Compound & Space group & System & Theory & Result \\
\hline
Ni3In2Sb2 & Cm, No. 8 & +3% biaxial strain in the (010) plane & GGA-PBE & lattice constant a 12.76 Å; lattice constant b 3.946 Å; lattice constant c 5.450 Å; density 8.126 g/cm³; mean distance to the nearest neighbour 2.607 Å; shortest distance from Ni to its first shell of neighbours 2.543 Å \\
Ge4SSe3 & Pm, No. 6 & at 3 GPa & rev-vdW-DF2 & lattice constant a 4.188 Å; lattice constant b 3.810 Å; lattice constant c 10.57 Å; density 5.508 g/cm³; mean distance to the nearest neighbour 2.528 Å; shortest distance from Ge to its first shell of neighbours 2.422 Å \\